NiSi2 (space group Fm-3m), Nb on Ni's site / PBEsol on r²SCAN geometries (remark: not checked against measurements) / solution energy of Nb relative to bulk Nb and bulk Ni: 2.85 eV
an extra Ca atom in amorphous ZrO2, charge +2, Fermi level at mid-gap, mean over cells' lowest sites / DD-PBE0 on r²SCAN geometries (remark: not checked against measurements; a learned potential made the glass) / E_sol vs. isolated Ca atom: -6.65 eV
cubic aluminium (space group Fm-3m), Cd substitutional / RPBE on r²SCAN geometries (remark: not checked against measurements) / dissolution energy of Cd, referenced to bulk Cd: 0.64 eV
tetragonal copper dialuminide (space group I4/mcm), Sb at the Cu position / RPBE on r²SCAN geometries (remark: not checked against measurements) / solution energy of Sb relative to bulk Sb and bulk Cu: 2.09 eV
cubic AlIr (space group Pm-3m), Ar bound to the Ir vacancy, Ar surrounded by 8 Al and 6 Ir, including the cost of creating the vacancy, relative to gas-phase Ar and pure elemental Ir / PBEsol on rescaled r²SCAN geometries (remark: not checked against measurements; the real crystal is probably full of vacancies, unlike this ideal one) / solution energy without ZPE correction: 7.85 eV / dissolution energy with r2SCAN zero-point correction: 7.89 eV
Ag interstitial in a-Ru72B28, initially placed in the largest voids and relaxed, averaged over sites / PBEsol on r²SCAN geometries (remark: not checked against measurements; a learned potential made the glass) / E_sol (ref. bulk Ag): 2.22 eV / saddle-point energy of the lowest-barrier hop relative to bulk Ag: 4.31 eV
hexagonal tantalum(III) nitride (space group P-6m2), Ir interstitial / r2SCAN (remark: not checked against measurements; it pushes an atom of N off its site) / dissolution energy of Ir, referenced to bulk Ir: 12.49 eV
tetragonal niobium trialuminide (space group I4/mmm), Au at the Al position, lowest of the nonequivalent sites, elemental-reference or zero-vacancy-energy bounds for the rich limits, equilibrium with other compounds disregarded / optB86b-vdW on r²SCAN geometries (remark: not checked against measurements) / Au impurity formation energy in the Nb-rich limit, referenced to bulk Au: -0.36 eV / Au impurity formation energy in the Al-rich limit, referenced to bulk Au: 0.20 eV
Co interstitial in a-GeS2, q = +1, midgap Fermi level, mean over the most stable site in each supercell / r2SCAN (remark: not checked against measurements; a learned potential made the glass; the guest binds to a flaw of the glass in some cells; charge or spin leaves the guest in some cells) / E_sol (ref. bulk Co): 0.29 eV / E_sol vs. isolated Co atom: -4.33 eV
cubic AlSc (space group Pm-3m), Si at the Al position, element-rich limits at μ_i = μ_i(pure element) or where a vacancy formation energy reaches zero, other compounds neglected / optB86b-vdW on r²SCAN geometries (remark: not checked against measurements) / Si impurity formation energy in the Sc-rich limit, referenced to bulk Si: -0.98 eV / Si impurity formation energy in the Al-rich limit, referenced to bulk Si: -0.02 eV
cubic tungsten mononitride (space group Pm-3m), He bound to the N vacancy, He next to 5 N, including the vacancy's formation, He taken from He gas, removed N referred to the pure element / PBEsol on rescaled r²SCAN geometries (remark: not checked against measurements; a site further from the vacancy may bind it more) / solution energy without ZPE correction: 4.57 eV / dissolution energy with r2SCAN zero-point correction: 4.69 eV
trigonal niobium subnitride (space group P-31m), Cr at the Nb position / PBEsol on r²SCAN geometries (remark: not checked against measurements) / solution energy of Cr relative to bulk Cr and bulk Nb: 1.55 eV
Mo3Si (space group Pm-3n), Nb on Mo's site, rich limits set by the pure elements or spontaneous vacancies, ignoring other compounds / r2SCAN (remark: not checked against measurements) / Nb impurity formation energy in the Mo-rich limit, referenced to bulk Nb: -0.38 eV / Nb impurity formation energy in the Si-rich limit, referenced to bulk Nb: -0.83 eV
tetragonal iridium(IV) oxide (space group P4_2/mnm), Fe interstitial / PBEsol on r²SCAN geometries (remark: not checked against measurements) / dissolution energy of Fe, referenced to bulk Fe: 2.42 eV
a-GeSe2, one HCl molecule, most stable location in one simulation box, center-to-nearest-atom distance in undisturbed glass: 3.39 Å, shortest contact: H···Se 2.34 Å / r²SCAN+rVV10 (remark: not checked against measurements; a learned potential made the glass) / E_sol (vs. free gas, < 0 if bound): -0.46 eV / E_sol(with ZPE) − E_sol(without ZPE): 0.04 eV
hexagonal niobium disilicide (space group P6_222), Zn at the Nb position / r2SCAN (remark: not checked against measurements) / solution energy of Zn relative to bulk Zn and bulk Nb: 3.97 eV
a-MgAl2O4, one Kr atom, most stable location in one simulation box, center-to-nearest-atom distance in undisturbed glass: 2.12 Å, shortest contact: Kr···O 2.61 Å / PBE0-D3(BJ) on r²SCAN+rVV10 geometries (remark: not checked against measurements; a learned potential made the glass; bonds of the glass change) / E_sol (vs. free gas, < 0 if bound): 1.97 eV
tetragonal Al3Ru2 (space group I4/mmm), Pt at the Al position, lowest of the nonequivalent sites, elemental-reference or zero-vacancy-energy bounds for the rich limits, equilibrium with other compounds disregarded / RPBE on r²SCAN geometries (remark: not checked against measurements) / Pt impurity formation energy in the Ru-rich limit, referenced to bulk Pt: 0.20 eV / Pt impurity formation energy in the Al-rich limit, referenced to bulk Pt: 1.32 eV
tetragonal moly disilicide (space group I4/mmm), vanadium at the Mo position, element-rich limits at μ_i = μ_i(pure element) or where a vacancy formation energy reaches zero, other compounds neglected / PBEsol on r²SCAN geometries (remark: not checked against measurements; may not be converged with the cell's size) / V impurity formation energy in the Mo-rich limit, referenced to bulk V: 0.15 eV / V impurity formation energy in the Si-rich limit, referenced to bulk V: -1.65 eV
cubic AlMo3 (space group Pm-3n), Cd at the Al position / r2SCAN (remark: not checked against measurements) / solution energy of Cd relative to bulk Cd and bulk Al: 2.39 eV
tetragonal TaTiN2 (space group I4_1/amd), Sb at the Ti position, atomically ordered alloy / optB86b-vdW on r²SCAN geometries (remark: not checked against measurements) / solution energy of Sb relative to bulk Sb and bulk Ti: 8.06 eV
hexagonal titanium diboride (space group P6/mmm), Sn at the B position / r2SCAN (remark: not checked against measurements; may not be converged with the cell's size) / solution energy of Sn relative to bulk Sn and bulk B: 8.98 eV
Zn interstitial in a-TaB2, initially placed in the largest voids and relaxed, averaged over sites / RPBE on r²SCAN geometries (remark: not checked against measurements; a learned potential made the glass) / E_sol (ref. bulk Zn): 1.39 eV
an extra Ru atom in amorphous ZrSiO4, charge 0, mean over cells' lowest sites / r²SCAN+rVV10 on r²SCAN geometries (remark: not checked against measurements; a learned potential made the glass) / E_sol (ref. bulk Ru): 3.13 eV / E_sol vs. isolated Ru atom: -3.54 eV
Bi interstitial in a-Ti38B25N37, initially placed in the largest voids and relaxed, averaged over sites / RPBE on r²SCAN geometries (remark: not checked against measurements; a learned potential made the glass) / E_sol (ref. bulk Bi): 3.42 eV
V interstitial in a-TiB2, initially placed in the largest voids and relaxed, averaged over sites / r2SCAN (remark: not checked against measurements; a learned potential made the glass; the glass settled further at some sites) / E_sol (ref. bulk V): -1.13 eV
Zn interstitial in a-Ta50N32O18, initially placed in the largest voids and relaxed, averaged over sites / r2SCAN (remark: not checked against measurements; a learned potential made the glass; the glass settled further at some sites) / E_sol (ref. bulk Zn): 0.87 eV
an extra W atom in amorphous Ti37Al27C36, relaxed from the largest voids, mean over sites / r2SCAN (remark: not checked against measurements; a learned potential made the glass; an estimate, as the glass settled further at some sites) / E_sol (ref. bulk W): 1.07 eV
trigonal Al3Ni2 (space group P-3m1), W at the Ni position / RPBE on r²SCAN geometries (remark: not checked against measurements) / solution energy of W relative to bulk W and bulk Ni: 3.51 eV
In interstitial in a-Zr2Al2O7, net charge 0, mean of per-cell minimum-energy sites / r2SCAN (remark: not checked against measurements; a learned potential made the glass; charge or spin leaves the guest in some cells) / E_sol (ref. bulk In): 2.71 eV / E_sol vs. isolated In atom: 0.31 eV
iron interstitial in methylated silica glass (SiCOH) with two methyls per three silicon atoms, q = +2, midgap Fermi level, mean over the most stable site in each supercell / PBEsol on r²SCAN geometries (remark: not checked against measurements; the glass is a bond-switching model) / E_sol (ref. bulk Fe): 4.94 eV / E_sol vs. isolated Fe atom: -0.71 eV
MoP (space group P-6m2), interstitial Mg / PBEsol on r²SCAN geometries (remark: not checked against measurements) / dissolution energy of Mg, referenced to bulk Mg: 6.02 eV